{"formula": "P6/mmm YGa2(10-11) on I4/mcm CoSn2(100)", "xc": "r2SCAN+rVV10", "work of separation per unit area [J/m^2]": 1.54, "minimum distance across the interface d_min [Å]": 2.67, "contact potential [eV]": -0.28}
{"formula": "monoclinic TaSb2(20-1)/hexagonal BN(0001) junction", "xc": "r2SCAN+rVV10", "remark": "this method failed a lab check: work of separation", "work of separation per unit area [J/m^2]": 0.34}
{"formula": "tetragonal TaO2(100)/rhombohedral YOF(0001) junction", "xc": "r2SCAN+rVV10", "remark": "this method failed a lab check: work of separation", "work of separation per unit area [J/m^2]": 1.02}
{"formula": "rhombohedral RbPrSe2(10-14)/cubic AlP(110) junction", "xc": "r2SCAN+rVV10", "work of separation per unit area [J/m^2]": 0.44, "minimum distance across the interface d_min [Å]": 2.48, "interface dipole potential [eV]": -1.08}
{"formula": "orthorhombic GeAsSe(001)/cubic SrTe(100) junction", "xc": "r2SCAN+rVV10", "work of separation per unit area [J/m^2]": 0.28, "minimum distance across the interface d_min [Å]": 3.40, "interface dipole potential [eV]": 0.31}
{"formula": "orthorhombic CaCl2(010)/tetragonal BaHI(001) junction", "xc": "r2SCAN+rVV10", "work of separation per unit area [J/m^2]": 0.16, "minimum distance across the interface d_min [Å]": 3.19, "interface dipole potential [eV]": 0.22}
{"formula": "cubic CdS(110)/orthorhombic Sr2Nb2O7(010) junction", "xc": "r2SCAN+rVV10", "work of separation per unit area [J/m^2]": 0.84, "minimum distance across the interface d_min [Å]": 2.34, "interface dipole potential [eV]": 1.09}
{"formula": "R-3c Al2O3(01-12) on P42/mnm MgF2(100)", "xc": "r2SCAN+rVV10", "work of separation per unit area [J/m^2]": 1.78, "minimum distance across the interface d_min [Å]": 1.77, "interface dipole potential [eV]": -0.84}
{"formula": "cubic RuSi(110)/tetragonal AlGaAs2(100) [zincblende (110)] junction", "xc": "r2SCAN+rVV10", "work of separation per unit area [J/m^2]": 2.11, "minimum distance across the interface d_min [Å]": 2.35, "interface dipole potential [eV]": 0.48}
{"formula": "L12 Ni3Si(111)/tetragonal LaOF(101) junction", "xc": "r2SCAN+rVV10", "remark": "this method failed a lab check: work of separation", "work of separation per unit area [J/m^2]": 1.25}
{"formula": "tetragonal Zr3Te(101)/rhombohedral PdCoO2(01-12) junction", "xc": "r2SCAN+rVV10", "work of separation per unit area [J/m^2]": 3.21, "minimum distance across the interface d_min [Å]": 2.02, "contact potential [eV]": -1.66}
{"formula": "tetragonal K2PdCl4(111)/orthorhombic ScAlN2(010) [wurtzite (10-10)] junction", "xc": "r2SCAN+rVV10", "work of separation per unit area [J/m^2]": 1.32, "minimum distance across the interface d_min [Å]": 2.03, "interface dipole potential [eV]": 0.87}
{"formula": "Pm-3n Nb3Sn(110) on F-43m InSb(110)", "xc": "r2SCAN+rVV10", "remark": "this method failed a lab check: work of separation", "work of separation per unit area [J/m^2]": 2.92}
{"formula": "hexagonal BeO(11-20)/zinc-blende AlSb(110) junction", "xc": "r2SCAN+rVV10", "work of separation per unit area [J/m^2]": 0.02, "minimum distance across the interface d_min [Å]": 2.04, "interface dipole potential [eV]": -1.13}
{"formula": "BN(0001) (layered boron nitride type)/Os(0001) interface", "xc": "r2SCAN+rVV10", "remark": "this method failed its lab check", "interface separation energy [J/m^2]": 0.50, "interfacial work of adhesion (bounded above by 2γ of the metal) [J/m^2]": 0.50, "equilibrium wetting angle θ_eq [°]": 150}
{"formula": "bcc Cr(100)/SnSe(010) (Cmcm) junction", "xc": "r2SCAN+rVV10", "remark": "this method failed a lab check: work of separation", "work of separation per unit area [J/m^2]": 1.24}
{"formula": "trigonal Ta2C(0001)/hexagonal SrP(10-10) junction", "xc": "r2SCAN+rVV10", "remark": "this method failed a lab check: work of separation", "work of separation per unit area [J/m^2]": 2.65}
{"formula": "Fdd2 Sr3As4(010) on R-3m RbSmO2(0001)", "xc": "r2SCAN+rVV10", "work of separation per unit area [J/m^2]": 0.19, "minimum distance across the interface d_min [Å]": 3.50, "interface dipole potential [eV]": 0.93}
{"formula": "rock salt-type KCl(001)/Pd(111) interface", "xc": "r2SCAN+rVV10", "remark": "this method failed a lab check: a work of adhesion's change between two substrates", "interface separation energy [J/m^2]": 0.55, "interfacial work of adhesion (bounded above by 2γ of the metal) [J/m^2]": 0.55, "equilibrium wetting angle θ_eq [°]": 135}
{"formula": "cubic ScPt3(100)/wurtz-stannite Cu2CdSiS4(010) junction", "xc": "r2SCAN+rVV10", "remark": "this method failed a lab check: work of separation", "work of separation per unit area [J/m^2]": 1.46}
{"formula": "orthorhombic Sr2Ge(001)/α-SeO2(100) junction", "xc": "r2SCAN+rVV10", "work of separation per unit area [J/m^2]": 4.14, "minimum distance across the interface d_min [Å]": 1.86, "interface dipole potential [eV]": -2.83}
{"formula": "cubic Mg2Sn(110)/monoclinic HfSe3(001) junction", "xc": "r2SCAN+rVV10", "work of separation per unit area [J/m^2]": 0.72, "minimum distance across the interface d_min [Å]": 2.70, "interface dipole potential [eV]": -1.21}
{"formula": "hexagonal ZnO(10-10)/orthorhombic KCuO2(110) junction", "xc": "r2SCAN+rVV10", "work of separation per unit area [J/m^2]": 0.91, "minimum distance across the interface d_min [Å]": 2.12, "interface dipole potential [eV]": 3.28}
{"formula": "trigonal PtS2(0001)/orthorhombic PtO2(010) junction", "xc": "r2SCAN+rVV10", "work of separation per unit area [J/m^2]": 0.51, "minimum distance across the interface d_min [Å]": 2.38, "interface dipole potential [eV]": -1.79}
{"formula": "hexagonal Sc5Si3(10-10)/TaN(10-10) (P-62m) junction", "xc": "r2SCAN+rVV10", "work of separation per unit area [J/m^2]": 3.88, "minimum distance across the interface d_min [Å]": 2.09, "contact potential [eV]": -0.69}
{"formula": "orthorhombic La2TiO5(001)/fluorite CaF2(110) junction", "xc": "r2SCAN+rVV10", "work of separation per unit area [J/m^2]": 1.62, "minimum distance across the interface d_min [Å]": 2.07, "interface dipole potential [eV]": -0.05}
{"formula": "P213 FeSi(100) on Cm B4C(010)", "xc": "r2SCAN+rVV10", "work of separation per unit area [J/m^2]": 3.54, "minimum distance across the interface d_min [Å]": 1.91, "interface dipole potential [eV]": -0.10}
{"formula": "orthorhombic CuTe(001)/ferroelectric orthorhombic HfO2(100) junction", "xc": "r2SCAN+rVV10", "remark": "this method failed a lab check: work of separation", "work of separation per unit area [J/m^2]": 0.30}
{"formula": "hexagonal NbSe2(0001)/TaN(10-10) (P-6m2) junction", "xc": "r2SCAN+rVV10", "work of separation per unit area [J/m^2]": 0.52, "minimum distance across the interface d_min [Å]": 3.09, "contact potential [eV]": 0.28}
{"formula": "rhombohedral MgTiO3(10-14)/orthorhombic BaNb2O6(010) junction", "xc": "r2SCAN+rVV10", "work of separation per unit area [J/m^2]": 1.23, "minimum distance across the interface d_min [Å]": 1.97, "interface dipole potential [eV]": -0.05}
{"formula": "SiO2(0001) (quartz type)/RuAl(110) interface", "xc": "r2SCAN+rVV10", "remark": "this method failed its lab check", "interface separation energy [J/m^2]": 0.32, "interfacial work of adhesion (bounded above by 2γ of the metal) [J/m^2]": 0.32, "equilibrium wetting angle θ_eq [°]": 152}
{"formula": "Pm-3m LiTl(110) on C2/m NbTe2(20-1)", "xc": "r2SCAN+rVV10", "work of separation per unit area [J/m^2]": 0.83, "minimum distance across the interface d_min [Å]": 2.71, "contact potential [eV]": -1.26}